hydroxylated monoclinic HfO2(-111), with 2.3 terminal OH and 2.3 bridging OH per nm², P atom (bonded to 3 Cl) of intact adsorbed PCl3, coverage 0.76 per nm² | r2SCAN ΔSCF on r2SCAN+rVV10 geometries (remark: not checked against measurements; at best metastable, as a reacted form is lower; less sure, as electrons probably drifted into a level that the hole pulls down) | XPS chemical shift of P 2p3/2 vs. P bonded to 3 Cl in PCl<sub>3</sub>(g) -1.03 eV | final-state contribution to the P 2p3/2 core-level shift relative to P bonded to 3 Cl in gas-phase PCl<sub>3</sub> -1.45 eV